r2SCAN+rVV10 run on La2MgRu (space group Cmcm) finished: field gradient Vzz (La) = -8.55 ×10²¹ V/m², field gradient's asymmetry (La) = 0.69, quadrupole coupling size (La) = 42.6 MHz, highest NQR line (La) = 8.66 MHz, field gradient Vzz (Mg) = -1.74 ×10²¹ V/m², field gradient's asymmetry (Mg) = 0.21
r2SCAN run on monoclinic FeCuSe4 (space group P2/m) finished: field gradient Vzz (Cu) = -0.91 ×10²¹ V/m², field gradient's asymmetry (Cu) = 0.21, quadrupole coupling size (Cu) = 4.86 MHz, highest NQR line (Cu) = 2.45 MHz, field gradient Vzz (Fe) = -10.6 ×10²¹ V/m², field gradient's asymmetry (Fe) = 0.85
r2SCAN run on Sc8As3P3S (space group R-3m) finished: field gradient Vzz (S) = -0.31 ×10²¹ V/m², field gradient's asymmetry (S) = 0.00, quadrupole coupling size (S) = 0.523 MHz, highest NQR line (S) = 0.261 MHz
r2SCAN run on Bi2PdO4 (space group Pbca) finished: field gradient Vzz (Bi) = -56.0 ×10²¹ V/m², field gradient's asymmetry (Bi) = 0.22, quadrupole coupling size (Bi) = 571 MHz, highest NQR line (Bi) = 94.8 MHz
r2SCAN run on SrVCoAs2 (space group I-4m2) finished: field gradient Vzz (Sr) = -2.85 ×10²¹ V/m², field gradient's asymmetry (Sr) = 0.00, quadrupole coupling size (Sr) = 21.0 MHz, highest NQR line (Sr) = 3.50 MHz, field gradient Vzz (V) = 1.54 ×10²¹ V/m², field gradient's asymmetry (V) = 0.00
r2SCAN run on cubic Al20V2Sc (space group Fd-3m) finished: field gradient Vzz (Sc) = 0.00 ×10²¹ V/m², field gradient Vzz (V) = -2.61 ×10²¹ V/m², field gradient's asymmetry (V) = 0.00, quadrupole coupling size (V) = 3.28 MHz, highest NQR line (V) = 0.704 MHz
r2SCAN run on Co3Rh (space group Pm-3m) finished: field gradient Vzz (Co) = 0.12 ×10²¹ V/m², field gradient's asymmetry (Co) = 0.00, quadrupole coupling size (Co) = 1.21 MHz, highest NQR line (Co) = 0.259 MHz, field gradient Vzz (Rh) = 0.00 ×10²¹ V/m²
r2SCAN run on trigonal ZnCdPbF6 (space group P-31c) finished: field gradient Vzz (Pb) = -1.20 ×10²¹ V/m², field gradient's asymmetry (Pb) = 0.00, field gradient Vzz (Cd) = 4.97 ×10²¹ V/m², field gradient's asymmetry (Cd) = 0.00, field gradient Vzz (Zn) = 0.65 ×10²¹ V/m², field gradient's asymmetry (Zn) = 0.00
r2SCAN run on monoclinic Mg3Li2Cl8 (space group C2/m) finished: field gradient Vzz (Li) = 0.024 ×10²¹ V/m², field gradient's asymmetry (Li) = 0.20, quadrupole coupling size (Li) = 0.023 MHz, highest NQR line (Li) = 0.012 MHz
r2SCAN run on tetragonal NiTa14 (space group P42/mnm) finished: field gradient Vzz (Ni) = -1.90 ×10²¹ V/m², field gradient's asymmetry (Ni) = 0.91, quadrupole coupling size (Ni) = 7.44 MHz, highest NQR line (Ni) = 4.20 MHz
r2SCAN run on hexagonal RhV3Nb2 (space group P63/mmc) finished: field gradient Vzz (Nb) = -0.96 ×10²¹ V/m², field gradient's asymmetry (Nb) = 0.00, quadrupole coupling size (Nb) = 7.47 MHz, highest NQR line (Nb) = 1.24 MHz, field gradient Vzz (V) = -2.80 ×10²¹ V/m², field gradient's asymmetry (V) = 0.43
r2SCAN run on Ca2ErRuO6 (space group P21/c) finished: field gradient Vzz (Ca) = -2.52 ×10²¹ V/m², field gradient's asymmetry (Ca) = 0.48, quadrupole coupling size (Ca) = 2.49 MHz, highest NQR line (Ca) = 0.520 MHz, field gradient Vzz (Ru) = -1.24 ×10²¹ V/m², field gradient's asymmetry (Ru) = 0.80
r2SCAN+rVV10 run on monoclinic Bi3Ca6As (space group P21/c) finished: field gradient Vzz (As) = 3.83 ×10²¹ V/m², field gradient's asymmetry (As) = 1, quadrupole coupling size (As) = 28.8 MHz, highest NQR line (As) = 16.6 MHz
r2SCAN+rVV10 run on triclinic C21H23NO5S (space group P1) finished: field gradient Vzz (N) = -12.6 ×10²¹ V/m², field gradient's asymmetry (N) = 0.90, quadrupole coupling size (N) = 6.25 MHz, highest NQR line (N) = 6.10 MHz, field gradient Vzz (S) = 18.3 ×10²¹ V/m², field gradient's asymmetry (S) = 0.98
r2SCAN run on orthorhombic AuPd14Ge (space group Amm2) finished: field gradient Vzz (Ge) = 4.26 ×10²¹ V/m², field gradient's asymmetry (Ge) = 0.52, quadrupole coupling size (Ge) = 20.2 MHz, highest NQR line (Ge) = 3.29 MHz
r2SCAN+rVV10 run on orthorhombic BiSnLa4N (space group Cmcm) finished: field gradient Vzz (Sn) = -4.18 ×10²¹ V/m², field gradient's asymmetry (Sn) = 0.67, field gradient Vzz (Bi) = 9.22 ×10²¹ V/m², field gradient's asymmetry (Bi) = 0.32, quadrupole coupling size (Bi) = 94.1 MHz, highest NQR line (Bi) = 15.5 MHz